Formula; Symmetry; Theory; Result
Sr3(CN2)2Te; P-3m1; HSE06, on r2SCAN's cells; pressure derivative of the HSE06 energy gap -50.1 meV per GPa
YZnPO; R-3m; HSE06, on r2SCAN's cells; pressure derivative of the HSE06 energy gap 13.5 meV per GPa
alpha-NaFeO2-type SrHfN2; -; HSE06, on r2SCAN's cells; "pressure derivative of the HSE06 energy gap -10.4 meV per GPa; band-gap deformation potential ∂Eg/∂ln V calculated with HSE06 1.75 eV"
HgAuF4; P-1; HSE06, on r2SCAN's cells; pressure derivative of the HSE06 energy gap -199.6 meV per GPa
K5NaO2Br2; Amm2; HSE06, on r2SCAN+rVV10's cells; pressure derivative of the HSE06 energy gap 87.9 meV per GPa
LiN3; R-3m; HSE06, on r2SCAN's cells; "pressure derivative of the HSE06 energy gap -62.7 meV per GPa; band-gap deformation potential ∂Eg/∂ln V calculated with HSE06 2.35 eV"
chalcopyrite InAlAs2; -; HSE06, on r2SCAN+rVV10's cells; pressure derivative of the HSE06 energy gap 103.9 meV per GPa
Cs2InAlF6; Fm-3m; HSE06, on r2SCAN's cells; "pressure derivative of the HSE06 energy gap -61.2 meV per GPa; band-gap deformation potential ∂Eg/∂ln V calculated with HSE06 2.59 eV"
Rb2AgIrCl6; Fm-3m; HSE06, on r2SCAN+rVV10's cells; pressure derivative of the HSE06 energy gap 12.2 meV per GPa
Cs2Se; Fm-3m; HSE06, on r2SCAN+rVV10's cells; pressure derivative of the HSE06 energy gap 142.3 meV per GPa
Na4OI2; I4/mmm; HSE06, on r2SCAN's cells; pressure derivative of the HSE06 energy gap 145.4 meV per GPa
Rb2MgCdBr6; P4/m; HSE06, on r2SCAN's cells; "pressure derivative of the HSE06 energy gap 178.1 meV per GPa; band-gap deformation potential ∂Eg/∂ln V calculated with HSE06 -5.00 eV"